| Formula | Space group | Case | Method | Remark | Result |
|---|---|---|---|---|---|
| alpha-quartz silica | P3221, No. 154 | O self-interstitial next to the O self-interstitial, net charge +1, near-C2 geometry, strictly C1 | DFT (r2SCAN) | - | O-O bond distance at the defect site 1.164 angstrom; net μ_spin 1 μ_B |
| non-crystalline HfO2 carrying 6.7 OH per nm² of surface | - | surface O atom (bonded to O and 2 Hf; 2.2 Å below the adsorbate-free surface's top heavy atom) beside reacted F2 (split into 2 × F (on Hf)), surface coverage 0.84 nm⁻² | r2SCAN+rVV10 | one small patch, and a learned potential made the glass; other products may be lower | O-O bond distance 1.46 angstrom; smallest bonded O–Hf distance 2.15 angstrom; longest O-Hf bond distance 2.38 angstrom |